DFT results

orthorhombic WO3 (space group #46) by hybrid DFT (HSE06) -> calculated least direct gap 3.00 eV [expt.: WO3 (P21/c): smallest direct gap 3.5 eV (direct optical gap, photoelectrochemical)]
orthorhombic Li10AuN3 (space group #47) by hybrid DFT (HSE06) -> calculated least direct gap 1.00 eV
cubic Cs2KSb (space group #216) by hybrid DFT (HSE06) -> calculated least direct gap 1.81 eV
monoclinic Si2OCl2 (space group #12) by hybrid DFT (HSE06) -> calculated least direct gap 1.75 eV
NaAgRh2O4 (space group P2/m) by hybrid DFT (HSE06) -> calculated least direct gap 2.20 eV
CaIn2Te4 (space group I422) by hybrid DFT (HSE06) -> calculated least direct gap 1.65 eV, calculated band gap with spin-orbit coupling 1.19 eV
SnCl3F (space group C2221) by hybrid DFT (HSE06) -> calculated least direct gap 4.58 eV
K2BaSbH (space group P4/mmm) by hybrid DFT (HSE06) -> calculated least direct gap 1.26 eV, density 3.56 g/cm³, energy above competing phases 23 meV/atom
tetragonal LiScF4 (space group #140) by hybrid DFT (HSE06) -> calculated least direct gap 8.48 eV
monoclinic SbOCl (space group #11) by HSE06+D3 -> calculated least direct gap 3.10 eV, density 4.51 g/cm³, energy above competing phases 22 meV/atom [expt.: SbOCl (P21/c): density 4.31 g/cm³ (directly measured density)]
Ba2Ca2P2O (space group I4/mmm) by r²SCAN+rVV10 -> calculated least direct gap 0.76 eV
hexagonal CaPb4(PO4)3(OH) (space group #173) by hybrid DFT (HSE06) -> calculated least direct gap 5.39 eV, calculated band gap with spin-orbit coupling 4.81 eV